* RhPO5 (space group C2/c), neutral Rh vacancy, 28-atom cell, from the pure elements: r2SCAN+D3(BJ) (remark: doubtful: it includes the strain energy of another functional's geometry) formation enthalpy 8.0 eV